DFT results

Al₆Pt₂W₃Nb (space group R3m) by MACE-MPA-0 (machine-learned potential) -> cell volume per atom 14.7 Å³ per atom
InGa2BAs4 (space group R3m) by r2SCAN -> cell volume per atom 21.9 Å³ per atom
Ta₂TiSi₄Ge₂ (space group P1) by r2SCAN -> cell volume per atom 14.8 Å³ per atom
Au₃Pd₃V₂ (space group Fmmm) by r2SCAN -> cell volume per atom 15.9 Å³ per atom
Tl₂BeGeTe₄ (space group I4̄2m) by r2SCAN -> cell volume per atom 30.5 Å³ per atom
MgYScAl (space group F-43m) by r2SCAN -> cell volume per atom 22.8 Å³ per atom
Pd₃Pt₂Fe₄ (space group C2/m) by r2SCAN -> cell volume per atom 14.0 Å³ per atom
Zn₅Au (space group P2₁/m) by MACE-MPA-0 (machine-learned potential) (remark: doubtful) -> cell volume per atom 15.2 Å³ per atom
HfMgAs (space group Fmmm) by PBEsol -> cell volume per atom 19.7 Å³ per atom
SnPb₂SrTe₄ (space group P4/mmm) by PBEsol -> cell volume per atom 33.7 Å³ per atom
MgCdGa7 (space group Imm2) by PBEsol -> cell volume per atom 18.3 Å³ per atom
CuCo₂Ti₂ (space group P4/mbm) by PET-OMat-S (machine-learned potential) -> cell volume per atom 13.3 Å³ per atom